Calculations on HfGeSi₂O₈ (space group P2, #3) with DFT (PBE) yield an energy relative to the ordered C222 structure of -9.679 meV atom⁻¹. Calculations on Cd₂SeTe (space group C2, #5) with DFT (LDA) (remark: doubtful: it includes the strain energy of another functional's geometry) yield an energy relative to the ordered C222 structure of 2.882 meV atom⁻¹. With DFT (PBEsol), we obtain for Ga2AlP3 (space group C2221) (remark: doubtful: it includes the strain energy of another functional's geometry) an energy relative to the ordered C222 structure of 0.013 meV atom⁻¹. Calculations on GaAl₂P₃ (space group I4̄m2, #119) with GFN1-xTB (tight binding) yield an energy relative to the ordered C222 structure of 4.631 meV atom⁻¹. With DFT (PBE), we obtain for PbSi₂Ge₃ (space group C222₁, #20) an energy relative to the ordered C222 structure of -18.14 meV atom⁻¹. With hybrid DFT (HSE06), we obtain for SnSi₂Ge₃ (space group C222₁, #20) (remark: doubtful: it includes the strain energy of another functional's geometry) an energy relative to the ordered C222 structure of -11.96 meV atom⁻¹. With DFT (PBE), we obtain for In₃P₂As (space group I4̄m2, #119) an energy relative to the ordered C222 structure of 0.202 meV atom⁻¹. With DFT (r2SCAN), we obtain for HfTi₃O₈ (space group P2/c, #13) (P2/c order with 25% unlike pairs) (remark: doubtful: it includes the strain energy of another functional's geometry) an energy relative to the ordered C222 structure of -0.843 meV atom⁻¹.